crystal	symmetry	case	method	work function Φ [eV]
Ti$_3$Mn$_2$RuSi$_3$	Amm2	(011) face, Ti-terminated, with Si and Mn beneath	r²SCAN	3.91
B2 PdAl	Pm-3m	(100) surface, ending in half a plane of Al over Pd	r²SCAN	3.83
TbZrSb	I4/mmm	(101) face, Tb-terminated, with Zr beneath	r²SCAN+rVV10	3.49
Ho-Cu-Cd compound HoCu4Cd	F-43m	(100) face, outermost layer Ho, subsurface 2 Cu	r²SCAN	2.92